Simulation summary

Formula	Space group	Case	Functional	Remark	Result
fluorite calcium difluoride	-	La atom occupying a Ca lattice site	DFT (r2SCAN)	-	QTAIM charge of the La atom with the defect in the +1 charge state 2.36 e
LaF<sub>3</sub>(0001)	-	top La atom (originally bonded to 9 F) carrying 3 CH3 (the surface has 3 F fewer), surface unit cell of 1.33 nm²	r2SCAN+rVV10	-	La Bader charge 2.24 e; Q<sub>Bader</sub>(ligands, total) -1.98 e; outward displacement of the La atom 0.05 angstrom; shortest lanthanum–surface bond length 2.39 angstrom; CN of La to the surface (remaining bonds, excluding ligands) 6
YAG (Y3Al5O12)	Ia-3d	La on Al's site, on the 16a site with 6 O neighbours at a mean 1.92 Å	DFT (r2SCAN)	this charge state isn't settled; may be far off, from a poor partition	QTAIM charge of the La atom with the defect in the -1 charge state 2.02 e
rhombohedral moly disulfide	-	La atom occupying a Mo lattice site	r2SCAN+rVV10	-	QTAIM charge of the La atom with the defect in the -2 charge state 1.54 e; QTAIM charge of the La atom with the defect in the -3 charge state 1.50 e
carbon	Fd-3m, cubic	La substitutional	DFT (r2SCAN)	-	QTAIM charge of the La atom with the defect in the +2 charge state 1.59 e; QTAIM charge of the La atom with the defect in the +1 charge state 1.55 e; QTAIM charge of the La atom with the defect in the 0 charge state 1.50 e; QTAIM charge of the La atom with the defect in the -1 charge state 1.47 e
cubic yttrium sesquioxide	-	La atom occupying an Y lattice site, Wyckoff 8a site, 6-fold coordinated by O, mean neighbour distance 2.28 Å	DFT (r2SCAN)	-	QTAIM charge of the La atom with the defect in the 0 charge state 2.10 e; QTAIM charge of the La atom with the defect in the -1 charge state 1.72 e
La-substituted Ta site in an a-Al<sub>2</sub>O<sub>3</sub> stack with TaN(001) electrodes on both sides and 4.8 more O per square nanometre	-	distance to the outermost electrode plane 0.8 Å, interface 1, neighbours: 5 N, 1 O, sheet density 8.0×10¹³ cm⁻²	DFT (PBEsol)	one site in one model	Bader charge on La 1.93 e
LaCl3(10-10)	-	top La atom (originally bonded to 8 Cl) carrying 1 TMEDA (TMEDA = tetramethylethylenediamine), 1.96 nm² cell	r2SCAN+rVV10	a state may be metastable	La Bader charge 2.15 e; Q<sub>Bader</sub>(ligands, total) 0.11 e; outward displacement of the La atom 0.43 angstrom; shortest lanthanum–surface bond length 2.89 angstrom; CN of La to the surface (remaining bonds, excluding ligands) 7
La at Ti's lattice site in an m-ZrO<sub>2</sub>(010) stack between TiN(001) electrodes, excess O 5.5 nm⁻²	-	at interface 1, in the electrode monolayer next to the oxide, with 5 N–defect and 1 O–defect bonds, 9.2×10¹³ cm⁻²	LAK	one site in one model	Bader charge on La 1.97 e
Al7 B1 N8	Cm, monoclinic	La atom occupying a B lattice site, ordered alloy	DFT (r2SCAN)	this charge state isn't settled; may be far off, from a poor partition	QTAIM charge of the La atom with the defect in the -2 charge state 1.81 e
GaAl7N8	Cm	La on Ga's site, an ordered alloy	DFT (r2SCAN)	-	QTAIM charge of the La atom with the defect in the 0 charge state 1.79 e
bare hexagonal La2O3(0001)	-	top La atom (originally bonded to 6 O) carrying 3 Cl and 1 PMe3 (the surface has 3 H on its O atoms), 1.20 nm² cell	r2SCAN+rVV10	a state may be metastable	La Bader charge 2.09 e; Q<sub>Bader</sub>(ligands, total) -2.30 e; outward displacement of the La atom 0.76 angstrom; shortest lanthanum–surface bond length 2.32 angstrom; CN of La to the surface (remaining bonds, excluding ligands) 3
h-BN	P63/mmc	La on B's site	r2SCAN+rVV10	-	QTAIM charge of the La atom with the defect in the +1 charge state 1.95 e; QTAIM charge of the La atom with the defect in the 0 charge state 1.89 e; QTAIM charge of the La atom with the defect in the -1 charge state 1.73 e
hafnium zirconate	Cmmm, orthorhombic	La atom occupying a Hf lattice site	DFT (r2SCAN)	-	QTAIM charge of the La atom with the defect in the -1 charge state 2.16 e